r2SCAN+rVV10 gives a gain peak (mostly the umbrella of CH3 bonded to Si; the lower in wavenumber of 2 such) in the infrared difference spectrum (after less before, reacting groups only, field normal to the surface, 20 cm-1 line width) of the step O-H* + SiMe3(NMe2) → O-SiMe3* + HNMe2 on hydroxylated (111) facet of bixbyite-structured Y2O3 with 3.1 bridged OH groups/nm² (computational cell 1.9 nm² in area) (remark: such values missed their lab check in r2SCAN+rVV10; the product may have lower forms) a harmonic wavenumber of 1256 cm-1.